We ran LAK on r2SCAN geometries on a Zn atom (bonded to 4 O; 3.03 Å from the defect) at interstitial H (charge +1; as a hydroxyl; nearest metals Zn at 2.5 Å, Zn at 2.5 Å, Zn at 2.6 Å, Zn at 2.8 Å and Zn at 2.9 Å) in amorphous Ga-Zn oxide (Ga:Zn = 1:5) (remark: such values missed their lab check; a learned potential made the glass; includes a lasting rearrangement of the glass) and found that its C_Q(⁶⁷Zn) is 27.7 MHz. We ran LAK on r2SCAN geometries on a Zn atom (bonded to 5 O; 3.86 Å from the defect) at an O vacancy holding one H (charge +1; as H on metal; the missing O was bonded to 4 Zn; nearest metals Zn at 1.9 Å, Zn at 2.0 Å, Zn at 2.1 Å, Zn at 2.1 Å and Zn at 3.5 Å) in a-InZnO (In:Zn = 1:5) (remark: such values missed their lab check; a learned potential made the glass) and found that its C_Q(⁶⁷Zn) is 10.6 MHz.